First-principles data

| crystal | symmetry | case | theory | calculated bandgap [eV] |
|---|---|---|---|---|
| YCu₂Zn | Pnma | (100) face, 10.2 Å film | MVS | 0.00 |